Computed values

crystal	symmetry	case	functional	remark	result
hcp Co	P63/mmc	Ta substituting for Co, 1 in 36	BEEF-vdW	-	mean density of states in a window of roughly ±0.4 eV centred on EF 0.945 states/eV per atom; spin polarisation in the vicinity of the Fermi level -58.64 %; total magnetization of the cell 52.73 μ_B; largest local spin magnetic moment μ_spin 1.654 μ_B
Mn2FePtNi4	Cmmm, orthorhombic	-	DFT (r2SCAN)	-	mean atomic volume 12.2 Å³ per atom
Pt3Bi4Te2	P31m, trigonal	I atom occupying a Te lattice site, site fraction 1/6	DFT (r2SCAN)	-	mean density of states in a window of roughly ±0.4 eV centred on EF 0.424 states/eV per atom
Hf6Zr2N	Fm-3m, cubic	neutral missing Zr atom, 36-atom supercell, referenced to the pure elements	hybrid DFT (HSE06)	doubtful: it includes the strain energy of another functional's geometry	energy of formation 2.64 eV
Ta3GaC2	P63/mmc, hexagonal	neutral missing Ga atom, supercell size: 48 atoms	HISS	-	mean density of states in a window of roughly ±0.4 eV centred on EF 0.244 states/eV per atom
IrAu8	I4/mmm, tetragonal	(110) slab, slab thickness = 6.1 Å	r2SCAN+SOC	doubtful: it includes the strain energy of another functional's geometry	E_surf 1.16 J m-2
Mg4Zr2Ag3AuGa4	Pm, monoclinic	-	DFT (PBEsol)	-	calculated energy band gap 0.00 eV
Fe2AgS3	P21/c, monoclinic	(010) slab, slab thickness = 9.2 Å	DFT (PBEsol)	doubtful	WF 5.28 eV
Zn4S3Te	P-4m2, tetragonal	neutral O interstitial, supercell size: 32 atoms	hybrid DFT (HSE06)	-	calculated widest gap in the density of states around EF 2.220 eV; calculated highest occupied to lowest unoccupied eigenvalue gap 2.220 eV
LuNiAl2	Cmcm, orthorhombic	(001) slab, slab thickness = 13.5 Å	r2SCAN-L	-	mean density of states in a window of roughly ±0.2 eV centred on EF 0.530 states/eV per atom
Cd5Zn5S8Se2	Cm, monoclinic	neutral missing S atom (site 4 of 8), 40-atom supercell, referenced to the pure elements	PET-OMat-S (machine-learned potential)	-	energy of formation 2.43 eV
BaIrPtS2O4	C2, monoclinic	-	DFT-LDA	-	mean density of states in a window of roughly ±0.4 eV centred on EF 0.740 states/eV per atom; spin polarisation in the vicinity of the Fermi level -1.70 %; largest local spin magnetic moment μ_spin 0.514 μ_B